Computed values

At the GGA-PBEsol level, Sn2Ge3SeTe4 (R3m, No. 160) shows a volume of 27.2 Å³/atom.

At the rev-vdW-DF2 level, a two-dimensional (2D) nanosheet of MoWSSe3 (Pm, No. 6) (2-layer stack) shows a calculated smallest direct gap of 1.205 eV.

At the HSE level, a neutral palladium-on-magnesium antisite defect in MgZrPd2 intermetallic (P4/mmm, No. 123) (simulation box of 32 atoms) shows a density of states within about 0.4 eV of the Fermi level of 0.497 states/eV per atom.

According to r2SCAN+SOC, a (001) slab of Rh4InSn6 intermetallic (I-42m, No. 121) (14.5 Å thick film) has a work function of 4.69 eV.

According to LDA, the (10-10) surface of AgF (P63/mmc) (5.3 Å film) (remark: doubtful: the cell's symmetry or starting geometry may have kept it from a lower structure) has a density of states within about 0.2 eV of the Fermi level of 0.311 states/eV per atom.

At the LDA level, a two-dimensional (2D) nanosheet of Sn3TeSeS4 shows a calculated band gap of 0.91 eV.

According to LDA, Cs2NbSeCl5 (I4mm) has a mean electron effective mass of 2.18 m_e.

According to GGA-PBEsol, the lanthanum palladium germanide LaPd4Ge2 (P42/mnm, No. 136) has an elastic constant C33 of 210.4 GPa, an elastic constant C44 of 69.68 GPa, a Poisson's ratio (Hill average) of 0.342, a longitudinal speed of sound in a polycrystal of 4.695 km/s, a transverse speed of sound in a polycrystal of 2.303 km/s and an elastic Debye temperature of 298.1 K.

According to HSE, a sheet of PtTeCl2 has an electron affinity of 4.75 eV.

According to HSE, a (110) slab of Zr2TiCu intermetallic (P4/mmm, No. 123) (6.5 Å thick film) has a density of states within about 0.2 eV of the Fermi level of 0.946 states/eV per atom.

According to r2SCAN+SOC, a neutral tantalum-on-niobium antisite defect (site 4 of 5) in TaNb14Rh intermetallic (P4/mmm, No. 123) (32-atom simulation cell, with respect to the elemental phases) (remark: doubtful: it includes the strain energy of another functional's geometry) has a formation energy of 0.09 eV.

At the GGA-PBEsol level, the zirconium titanium boride ZrTiB (Cm, No. 8) shows a volume of 14.6 Å³/atom.